{"compound": "first intermediate species in the mechanism by which HF2⁻ splits the Si–O linkage of Si(OH)F2–OSiH3 (a molecular cluster model of SiO2) in water", "system": "4 further explicit waters, etchant at 1 mol/L, associative path; at this point: adduct", "method": "B3LYP-D4/C-PCM", "interatomic distance r(Si-O) for the bond to the departing group [Å]": 1.678}
{"compound": "second transition state in the aqueous cleavage of the Si-O bond of SiH(OSiH3)2-OSiH3 (a cluster model of hydrogen silsesquioxane) by HF", "system": "3 further explicit waters, etchant at 1 mol/L, associative path; at this point: H transfer", "method": "B3LYP-D4/C-PCM", "interatomic distance r(Si-O) for the bond to the departing group [Å]": 1.868, "magnitude of the imaginary wavenumber [cm⁻¹]": 540}
{"compound": "second intermediate in the aqueous cleavage of the Si-O bond of Si(CH3)(OH)2-OSiH3 (a cluster model of a low-k organosilicate) by HF with HCl", "system": "3 further explicit waters, etchant at 1 mol/L, its parts already together, associative path; at this point: adduct", "method": "B3LYP-D4/C-PCM", "interatomic distance r(Si-O) for the bond to the departing group [Å]": 1.937, "interatomic distance between Si and F in the new bond [Å]": 1.690, "angle θ between the newly formed bond and the bond to the leaving group (LG) [degrees]": 171}
{"compound": "second intermediate in the aqueous cleavage of the Si-O bond of Si(OH)2-O in the ring Si(OH)2O(Si(OH)2O) (a cluster model of strained SiO2) by HF with H3O⁺", "system": "3 further explicit waters, etchant at 1 mol/L, its parts already together, associative path; at this point: adduct", "method": "B3LYP-D4/C-PCM", "interatomic distance r(Si-O) for the bond to the departing group [Å]": 1.829, "interatomic distance between Si and F in the new bond [Å]": 1.664, "angle θ between the newly formed bond and the bond to the leaving group (LG) [degrees]": 167}
{"compound": "third intermediate in the aqueous cleavage of the Si-O bond of Si(NH2)2(OH)-OSiH3 (a cluster model of silicon oxynitride) by HF2⁻", "system": "3 further explicit waters, etchant at 1 mol/L, associative path; at this point: adduct", "method": "B3LYP-D4/C-PCM", "interatomic distance r(Si-O) for the bond to the departing group [Å]": 1.775, "interatomic distance between Si and F in the new bond [Å]": 1.718, "angle θ between the newly formed bond and the bond to the leaving group (LG) [degrees]": 91}
{"compound": "intermediate in the aqueous cleavage of the Si-O bond of Si(OSiH3)2(OH)-OSiH3 (a cluster model of SiO2) by F⁻ with NH4⁺", "system": "3 further explicit waters, etchant at 1 mol/L, its parts already together, associative path; at this point: adduct", "method": "B3LYP-D4/C-PCM", "interatomic distance r(Si-O) for the bond to the departing group [Å]": 1.774, "interatomic distance between Si and F in the new bond [Å]": 1.726, "angle θ between the newly formed bond and the bond to the leaving group (LG) [degrees]": 179}
{"compound": "the first transition state in the aqueous cleavage of the Si-O bond of Si(OSiH3)2F-OSiH3 (a cluster model of SiO2) by H3PO4", "system": "3 further explicit waters, etchant at 1 mol/L, associative path; at this point: Si-O forms", "method": "B3LYP-D4/C-PCM", "interatomic distance r(Si-O) for the bond to the departing group [Å]": 1.617, "magnitude of the imaginary wavenumber [cm⁻¹]": 103, "incipient Si–O bond length [Å]": 2.258, "angle of the bond being formed to the leaving-group bond [degrees]": 81}
{"compound": "second intermediate in the aqueous cleavage of the Si-O bond of SiF3-OAs(OH)2 (a cluster model of arsenic-doped oxide) by water", "system": "3 further explicit waters, in pure water, associative path; at this point: adduct", "method": "B3LYP-D4/C-PCM", "interatomic distance r(Si-O) for the bond to the departing group [Å]": 1.663}
{"compound": "fourth transition state in the aqueous cleavage of the Si-O bond of SiF3-OSiH3 (a cluster model of SiO2) by water (helped by HF)", "system": "3 further explicit waters, etchant at 1 mol/L, associative path; at this point: Si-O breaks", "method": "B3LYP-D4/C-PCM", "interatomic distance r(Si-O) for the bond to the departing group [Å]": 2.534, "magnitude of the imaginary wavenumber [cm⁻¹]": 48}
{"compound": "intermediate in the aqueous cleavage of the Si-O bond of Si(CH2NH2)(OH)2-OSiH3 (a cluster model of a low-k film or a silane's monolayer) by HF", "system": "3 further explicit waters, etchant at 1 mol/L, associative path; at this point: adduct", "method": "B3LYP-D4/C-PCM", "interatomic distance r(Si-O) for the bond to the departing group [Å]": 1.782, "interatomic distance between Si and F in the new bond [Å]": 1.743, "angle θ between the newly formed bond and the bond to the leaving group (LG) [degrees]": 179}
{"compound": "first transition state for hydrolysis of the Si-O bond of the SiO2 cluster model Si(OH)F2-OSi(OH)3 in aqueous solution", "system": "3 further explicit waters, in pure water, associative path; at this point: Si-O forms", "method": "B3LYP-D4/C-PCM", "interatomic distance r(Si-O) for the bond to the departing group [Å]": 1.612, "magnitude of the imaginary wavenumber [cm⁻¹]": 172, "incipient Si–O bond length [Å]": 2.262, "angle of the bond being formed to the leaving-group bond [degrees]": 86}
{"compound": "first transition state (TS1) of Si–O bond cleavage by H2O, assisted by NH3, in the Si(OH)2F-OSiH3 cluster model of SiO2 in water", "system": "3 further explicit waters, etchant at 1 mol/L, associative path; at this point: Si-O forms and H transfer", "method": "B3LYP-D4/C-PCM", "interatomic distance r(Si-O) for the bond to the departing group [Å]": 1.635, "magnitude of the imaginary wavenumber [cm⁻¹]": 139, "incipient Si–O bond length [Å]": 2.233, "angle of the bond being formed to the leaving-group bond [degrees]": 81}
{"compound": "SiO2 model cluster Si(OSiH3)(OH)2-OSiH3 at the first transition state of its silicon–oxygen bond cleavage by H3PO4 in aqueous medium", "system": "3 further explicit waters, etchant at 1 mol/L, associative path; at this point: Si-O forms and H transfer", "method": "B3LYP-D4/C-PCM", "interatomic distance r(Si-O) for the bond to the departing group [Å]": 1.631, "magnitude of the imaginary wavenumber [cm⁻¹]": 109, "incipient Si–O bond length [Å]": 2.264, "angle of the bond being formed to the leaving-group bond [degrees]": 80}
{"compound": "reactant complex (RC) for CH3CH2OH + SiF(OSiH3)3 → HF + Si(OSiH3)3(OCH2CH3) in the gas phase", "system": "singlet; second reactant: a molecular model of a fluoride; surface modeled: silica", "method": "ωB97X-D3(BJ)", "Si–O separation for the bond created by the reaction [Å]": 3.02, "MBO of the Si–O bond that forms in the reaction": 0.02}
{"compound": "third transition state in the aqueous cleavage of the Si-O bond of Si(OSiH3)3-OH (a cluster model of SiO2) by HF with HCl", "system": "3 further explicit waters, etchant at 1 mol/L, its parts already together, associative path; at this point: H transfer", "method": "B3LYP-D4/C-PCM", "interatomic distance r(Si-O) for the bond to the departing group [Å]": 1.691, "magnitude of the imaginary wavenumber [cm⁻¹]": 418}
{"compound": "TS2 for cleavage of the Si–O bond of the SiO2 model cluster Si(OH)2F-OSiH3 by HF in water", "system": "3 further explicit waters, etchant at 1 mol/L, associative path; at this point: H transfer", "method": "B3LYP-D4/C-PCM", "interatomic distance r(Si-O) for the bond to the departing group [Å]": 1.822, "magnitude of the imaginary wavenumber [cm⁻¹]": 519}
{"compound": "second transition state in the aqueous cleavage of the Si-O bond of SiF-O at a corner of the cage Si4O6, whose other corners bear H (a cluster model of SiO2) by HF", "system": "3 further explicit waters, etchant at 1 mol/L, associative path; at this point: Si-O breaks and H transfer", "method": "B3LYP-D4/C-PCM", "interatomic distance r(Si-O) for the bond to the departing group [Å]": 2.017, "magnitude of the imaginary wavenumber [cm⁻¹]": 497}
{"compound": "reaction of SiHCl3 with CH3OH to form SiHCl2OCH3 and HCl in the gas phase", "method": "ωB97X-D3(BJ)", "length of the newly formed Si–O bond in the first product [Å]": 1.62, "Mayer bond order between the newly bonded Si and O atoms in the first product": 1.26, "Hirshfeld partial charge on the Si atom of the first product [e]": 0.41, "distance between the newly bonded H and Cl atoms in the second product [Å]": 1.28, "BO_Mayer(H–Cl) of the new bond in product 2": 0.99}
{"compound": "intermediate in the aqueous cleavage of the Si-O bond of SiH(OH)2-OSiH3 (a cluster model of hydrogen silsesquioxane) by HF2⁻", "system": "3 further explicit waters, etchant at 1 mol/L, associative path; at this point: adduct", "method": "B3LYP-D4/C-PCM", "interatomic distance r(Si-O) for the bond to the departing group [Å]": 1.771, "interatomic distance between Si and F in the new bond [Å]": 1.760, "angle θ between the newly formed bond and the bond to the leaving group (LG) [degrees]": 180}
{"compound": "first transition state in the aqueous cleavage of the Si-O bond of Si(OH)2(O⁻)-OSiH3 (a cluster model of SiO2 in an alkali) by OH⁻", "system": "3 further explicit waters, etchant at 1 mol/L, associative path; at this point: Si-O forms", "method": "B3LYP-D4/C-PCM", "remark": "continuum solvation is poor at so high a charge", "interatomic distance r(Si-O) for the bond to the departing group [Å]": 1.721, "magnitude of the imaginary wavenumber [cm⁻¹]": 207, "incipient Si–O bond length [Å]": 2.293, "angle of the bond being formed to the leaving-group bond [degrees]": 169}
{"compound": "intermediate in the aqueous cleavage of the Si-O bond of Si(OSiH3)3-OH (a cluster model of SiO2) by H3PO4 with H3O⁺", "system": "3 further explicit waters, etchant at 1 mol/L, its parts already together, associative path; at this point: adduct", "method": "B3LYP-D4/C-PCM", "interatomic distance r(Si-O) for the bond to the departing group [Å]": 1.982}
{"compound": "the intermediate in the aqueous cleavage of the Si-O bond of Si(OH)3-OSO2OH (a cluster model of SiO2 in sulfuric acid) by water (helped by H3PO4)", "system": "3 further explicit waters, etchant at 1 mol/L, associative path; at this point: adduct", "method": "B3LYP-D4/C-PCM", "interatomic distance r(Si-O) for the bond to the departing group [Å]": 1.816}
{"compound": "the intermediate in the aqueous cleavage of the Si-O bond of Si(CH2SiH3)(OH)2-OSiH3 (a cluster model of a low-k film or a silane's monolayer) by acid hydrolysis with H3O⁺", "system": "3 further explicit waters, etchant at 1 mol/L, associative path; at this point: adduct", "method": "B3LYP-D4/C-PCM", "interatomic distance r(Si-O) for the bond to the departing group [Å]": 1.956}
{"compound": "the first intermediate in the aqueous cleavage of the Si-O bond of Si(OH)3-OTi(OH)3 (a cluster model of a silicate of Ti) by H3PO4", "system": "3 further explicit waters, etchant at 1 mol/L, associative path; at this point: adduct", "method": "B3LYP-D4/C-PCM", "interatomic distance r(Si-O) for the bond to the departing group [Å]": 1.662}